Calculated properties

We ran LAK on r²SCAN geometries on indium-doped 4H-SiC (P6_3mc) containing 1.3×10²¹ cm⁻³ of substitutional In_C (2.78% of that sublattice) (periodic neutral impurity centers of 3m symmetry, hexagonal site with a first shell of 4 Si, pristine r2SCAN lattice vectors, non-SOC calculation) (remark: not checked against measurements; another form is close in energy, and other methods may prefer it) and found that its calculated mean energy of the majority-spin In p level in the gap (above the valence band edge) is 1.45 eV, its calculated bottom of the majority-spin In p level in the gap (above the valence band edge) is 0.91 eV, its calculated top of the majority-spin In p level in the gap (above the valence band edge) is 2.07 eV, its occupation of the in-gap majority-spin In p state is 100 % and its share on In of the majority-spin In p level in the gap is 32 %.